Calculated properties

Calculations on K2HfSe3 [C2/m] (gap: G0W0) with the Bethe-Salpeter equation (on r2SCAN's bands) yield a binding energy of the lowest singlet exciton by the Bethe-Salpeter equation of 0.462 eV, a separation of the first bright exciton from the lowest singlet of 16 meV, a separation of the lowest singlet from the first that isn't dark of 16 meV, a total oscillator strength of the first bright exciton of 1.32 per nm³ and a best-polarised oscillator strength of the first bright exciton of 4.0 per nm³.